First-principles data

When a Zn atom (bonded to 4 O; 3.95 Å from the defect) at an O vacancy holding one H (charge +1; as H on metal; the missing O was bonded to 2 Ga and 2 Zn; nearest metals Zn at 1.6 Å, Zn at 2.2 Å, Ga at 2.3 Å, Ga at 2.6 Å and Ga at 3.5 Å) in a-InGaZnO4 (cooling rate 3 K/ps) is calculated with HSE06 on r2SCAN geometries (remark: such values missed their lab check; a learned potential made the glass), the quadrupole coupling C_Q of ⁶⁷Zn is -14.3 MHz. When a Cl atom (bonded to Cl, and to Hf of the surface) of intact adsorbed Cl2 on hydroxylated monoclinic HfO2(-111), with 2.3 terminal OH and 2.3 bridging OH per nm² (coverage 0.76 per nm²) is calculated with r2SCAN ΔSCF on r2SCAN+rVV10 geometries (remark: its lab check passed, but had no case like this; less sure, as electrons probably drifted into a level that the hole pulls down), the core-level Cl 2p3/2 binding energy (from the vacuum level of the adsorbate-free surface, calibrated to one measured line) is 205.57 eV. When the aqueous cleavage of the Ge-O bond of Ge(OH)3-OSiH3 (a cluster model of SiGe's oxide) by NH2OH (by its O) (plus 3 explicit H2O, etchant conc. 1 M, proceeding associatively) is calculated with ωB97M-V/C-PCM//B3LYP-D4 (remark: this method missed its lab check; the change with temperature is unreliable), the log10 of the Eyring rate per bond in s⁻¹ (80 °C, 1 mol/L of etchant) is 1.3. When an O atom (bonded to 4 Zn at 1.93 to 2.04 Å) in a-InZnO (In:Zn = 1:3) (pristine structure from quench run 4) is calculated with HSE06 on r2SCAN geometries (remark: such values missed their lab check; a learned potential made the glass; the sign means little, as η is near 1), the quadrupole coupling C_Q of ¹⁷O is 1.48 MHz. We ran transition-state theory on HSE06-D3(BJ)//r2SCAN+rVV10 on the reaction Zn (adatom) + In (top layer) → Zn (top layer) + In (adatom) (an adatom's exchange into the top layer) on clean InP(110) (1.47 nm² cell) (remark: not checked against measurements) and found that its log10 of the rate constant of crossing the barrier in s⁻¹ (400 °C) is 4.0, its log10 of the rate constant of crossing the barrier in s⁻¹ (550 °C) is 5.6 and its log10 of the rate constant of crossing the barrier in s⁻¹ (700 °C) is 6.7. We ran r2SCAN+rVV10 on one H2 molecule in amorphous sp² network of BN (at one supercell's bottleneck, ringed by 7 B and 7 N atoms and centred 2 Å from the nearest atom of the empty host, with a closest H–N contact of 1.93 Å) (remark: not checked against measurements; the glass is a bond-switching model; for the intact gas, which may also react with the glass) and found that its barrier to permeation (highest point of the easiest path through the glass, relative to the free gas) is 1.51 eV, its barrier to diffusion (highest point of the easiest path through the glass, relative to the lowest site) is 1.70 eV and its zero-point correction to the barrier to permeation is 0.18 eV. We ran r2SCAN+rVV10 on Ge:Hf0.5Zr0.5O2 in the antipolar Pbca phase, 9.38 cation% Ge (unstressed, disorder represented by a single Zr15Hf14Ge3O64 quasirandom cell) (remark: not checked against measurements) and found that its shortest edge of the pseudocubic cell is 4.991 Å, its middle edge of the pseudocubic cell is 5.056 Å and its longest edge of the pseudocubic cell is 5.207 Å. When the dissociation of an isolated AlFCl molecule into AlF and Cl⁻ upon capture of a free electron is calculated with r2SCAN-D4//ωB97X-D3(BJ) (remark: not checked against measurements), the thermochemical threshold energy at 0 K is -0.34 eV. We ran DD-RSH-CAM on zinc incorporated on the tantalum sublattice in Aurivillius-phase SrBi2Ta2O9 in Cmc21 (remark: this charge state isn't settled) and found that its distance from the Zn atom to its nearest neighbour, O (charge -3) is 1.99 Å and its displacement of the Zn atom from the lattice site (charge -3) is 0.10 Å. We ran B2GP-PLYP-D3(BJ)//ωB97X-D3(BJ) on gaseous SiH3(CH2Ph) (name: (benzyl)silane) (remark: not checked against measurements) and found that its vertical ionization energy is 8.69 eV and its adiabatic ionization energy is 8.38 eV. When C on Si's site near the interface of SiO2 on Si(001) (3.8 Å into the Si from interface 1) is calculated with r²SCAN (remark: one site in one model; shallow levels aren't counted), the stable charge across the gap of Si is 0.00 e. We ran harmonic transition-state theory on optB88-vdW//rev-vdW-DF2 on the reaction COH* → OH* + C* on Ru(0001) precovered with 9.8 O per nm² (1.02 nm² cell) (remark: the same calculation in rev-vdW-DF2 missed its lab check on clean surfaces' barriers; the barrier may be too high, as the path starts above the reactants' lowest state) and found that its log10 of the forward rate constant in s⁻¹ (200 °C) is -9.9, its log10 of the forward rate constant in s⁻¹ (300 °C) is -5.9, its log10 of the forward rate constant in s⁻¹ (400 °C) is -3.0 and its log10 of the backward rate constant in s⁻¹ (300 °C, per site at unit coverages) is 3.7. We ran LAK on r2SCAN geometries on an In atom (neighbours O at 2.17, 2.19, 2.20, 2.21, 2.23 and 2.32 Å; nearest metal Zn at 3.09 Å; 6.02 Å from the defect) at an O vacancy (charge +1; the missing O was bonded to 1 In and 3 Zn; nearest metals In at 2.2 Å, Zn at 2.4 Å, Zn at 2.5 Å, Zn at 2.6 Å and Zn at 3.3 Å) in a-InZnO (In:Zn = 1:2) (remark: a learned potential made the glass; the structure isn't a minimum in HSE06; it may ionize in a larger cell; this form is never the stable one in HSE06) and found that its net s spin on the atom (in its PAW sphere) is 0.001 electrons, its net p spin on the atom (in its PAW sphere) is 0.001 electrons and its net d spin on the atom (in its PAW sphere) is 0.001 electrons. When the reaction O-H* + SiPh(OMe)3 → O-SiPh(OMe)2* + MeOH (SiPh(OMe)3 = trimethoxy(phenyl)silane) on methylated a-SiO2 representing SiOCH, with surface densities of 2.8 nm⁻² for Si-CH3 and 1.4 nm⁻² for OH (1.45 nm² surface unit cell) is calculated with rev-vdW-DF2//r2SCAN+rVV10 (remark: r2SCAN+rVV10 missed its lab check on barriers; one patch of a glass that a learned potential made; the slab may have a lower form), the activation barrier (from the adsorbed state) is 1.28 eV and the transition-state energy (relative to the separated reactants) is 0.24 eV. We ran PBEsol + Landauer transport on S-decorated Σ5 (310)[001] symmetric tilt GB in face-centred cubic Cu (solute in place of Cu, solute density per area 1.24 nm⁻²) (remark: the same calculation in r2SCAN missed its lab check on pure metals' clean boundaries) and found that its specific resistance added to the clean boundary's is 0.141 fΩ m², its specific resistance is 0.293 fΩ m², its mean electron reflection probability is 25.2 % and its Landauer conductance per area is 0.8589 ×10¹⁵ S/m². We ran PBEsol ΔSCF on r2SCAN geometries on oxygen in an interstitial position neighboring phosphorus incorporated on the silicon sublattice in 4H-SiC (4H polytype, charge +1, on the Si site with 4 C at 1.88 to 1.89 Å and the C site with 4 Si at 1.88 to 1.90 Å, atom: C with 1 O at 1.40 Å, 1 P at 1.78 Å and 2 Si at 1.87 to 1.91 Å, 1.4 Å from the defect) (remark: such values missed their lab check) and found that its core-level C 1s binding-energy shift (relative to the same site in the perfect crystal) is 2.11 eV and its core-level C 1s binding-energy shift (relative to the mean over C's sites in the perfect crystal) is 2.08 eV.